First-principles data

[DFT (PBEsol)] Ag2CoSn (space group P4/nmm), (100) surface, 4.1 Å film: ⟨d_NN⟩ = 2.571 Å, slab thickness between the outermost nuclei = 2.318 Å, minimum interatomic distance = 2.403 Å
[r2SCAN meta-GGA] LiCrRu2 (space group Fm-3m), (110) surface, 4.1 Å film (remark: doubtful): electron work function = 4.25 eV
[DFT (PBEsol)] Hf2Ta3 (space group C2/m), (100) surface, 13.8 Å film (remark: doubtful: it includes the strain energy of another functional's geometry): surface energy γ = 2.06 J m⁻²
[DFT (PBE)] Ir3Pt (space group Pmmn), (001) surface, 10.9 Å film: electron work function = 4.86 eV